compound, system, theory, remark, "shift of the vacuum level from the unmodified surface, relative to the potential deep in the slab [eV]"
"HF-exposed α-quartz SiO2(0001), 9.7 F nm⁻², with 0.7 HF nm⁻² adsorbed", surface unit cell of 1.44 nm², r²SCAN+rVV10, "a rebuilt layer, which a real surface needn't reach", -0.05
"initially bare GaN(10-10), after adsorbing 2.0 HBr per nm²", 0.99 nm² cell, RPBE//r²SCAN+rVV10, -, 0.77
"initially bare hexagonal La2O3(0001), after adsorbing 11.6 HCl per nm²", 1.20 nm² cell, rev-vdW-DF2//r²SCAN+rVV10, "a rebuilt layer, which a real surface needn't reach", 1.20
"Ge(111), with one H on each top Ge atom, after replacing 2.4 H per nm² by F", 1.25 nm² cell, RPBE//r²SCAN+rVV10, r2SCAN+rVV10 missed its lab check on level shifts, 0.86